Computed values

GeBi3SbS7 (P3m1, no. 156) / HSE06 / calculated bandgap 1.02 eV
RuIrO4 (Cmmm, no. 65), -1.5% biaxial strain in the (100) plane / r2SCAN / calculated bandgap 0.00 eV
Ga4SbAs3 (P-43m, no. 215) / r2SCANh / calculated bandgap 0.61 eV; vs lab value: GaAs0.75Sb0.25 (alloy, F-43m): band gap = 1.08 eV (film, 300 K, photoemission)
Sc2InN3 (I4/mmm, no. 139) / GW (G0W0 from PBE) / calculated bandgap 1.49 eV